## GaAl₂PSb₂ in P3m1, #156
r²SCAN results
formation energy per atom: -0.28 eV/atom

## Sr₃ZnGe₃Si₂ in P6̄2m, #189
revTPSS results
formation energy per atom: -0.35 eV/atom

## V₇Ir in I4/mmm, #139
SG4 results
formation energy per atom: -0.28 eV/atom

## MgHgZn₂Te₄ in I4̄2m, #121
PET-OMat-S+D3(BJ) (machine-learned potential) results
formation energy per atom: -0.40 eV/atom

## TaNbW6 in Cmmm
r²SCAN results
formation energy per atom: -0.07 eV/atom

## BeHg₂MgTe₄ in I4̄, #82
GGA-PBEsol results
formation energy per atom: -0.35 eV/atom

## ZrAuPb in P6̄m2, #187
HSE06 results
formation energy per atom: -0.21 eV/atom

## RbAuS₂ in Pmmm, #47
r²SCAN results
formation energy per atom: -0.69 eV/atom